Calculated properties

## Ba₂Al₄Si₃As (P4̄m2)
SG4 results
E_f: -0.35 eV per atom

## Ga2Al4P3As3 (P3m1)
DFT (LDA) results
remark: doubtful: it includes the strain energy of another functional's geometry
E_f: -0.47 eV per atom